Calculations on an H atom (neighbours In at 1.89 Å (which has 5 O), In at 2.04 Å (5 O); nearest O at 2.42 and 2.49 Å) at interstitial H (charge -1; as H on metal; nearest metals In at 1.9 Å, In at 2.0 Å, Ga at 2.7 Å, Ga at 2.8 Å and Zn at 3.0 Å) in a-InGaZnO4 (cooling rate 3 K/ps) with r²SCAN (remark: such values missed their lab check, which had only other elements; a learned potential made the glass; usually not the lowest form at this charge) yield a quadrupolar coupling C_Q(²H) of 0.035 MHz and an EFG asymmetry parameter η of 0.67.
Calculations on an H atom (neighbours Zn at 1.60 Å (which has 3 O), In at 2.05 Å (5 O); nearest O at 2.66 and 2.81 Å) at an O vacancy holding one H (charge +1; as H on metal; the missing O was bonded to 3 In and 1 Zn; nearest metals Zn at 1.8 Å, In at 2.2 Å, In at 2.3 Å, In at 2.5 Å and In at 3.6 Å) in amorphous 5:1:3 indium-gallium-zinc oxide with HSE06 on r2SCAN geometries (remark: such values missed their lab check, which had only other elements; a learned potential made the glass) yield a quadrupolar coupling C_Q(²H) of 0.060 MHz and an EFG asymmetry parameter η of 0.36.
Calculations on an H atom (of a hydroxyl; nearest O at 1.010 and 1.66 Å; its O has Ga at 1.93 Å (which has 4 O), In at 2.28 Å (6 O)) at interstitial H (charge +1; as a hydroxyl; nearest metals Ga at 2.4 Å, In at 2.7 Å, Ga at 2.8 Å, In at 2.8 Å and In at 2.8 Å) in amorphous 4:2:3 indium-gallium-zinc oxide with r²SCAN (remark: such values missed their lab check, which had only other elements; a learned potential made the glass) yield a quadrupolar coupling C_Q(²H) of 0.171 MHz and an EFG asymmetry parameter η of 0.05.
With r²SCAN, we obtain for an H atom (neighbours Zn at 1.72 Å (which has 3 O), In at 1.80 Å (4 O); nearest O at 2.48 and 2.63 Å) at an O vacancy holding two H (charge +2; as one H on metal and a hydroxyl; the missing O was bonded to 1 In, 1 Ga and 2 Zn; nearest metals In at 1.8 Å, Zn at 2.0 Å, Zn at 2.2 Å, Ga at 2.4 Å and Zn at 3.6 Å) in amorphous 2:1:1 indium-gallium-zinc oxide (remark: such values missed their lab check, which had only other elements; a learned potential made the glass) a quadrupolar coupling C_Q(²H) of 0.084 MHz and an EFG asymmetry parameter η of 0.07.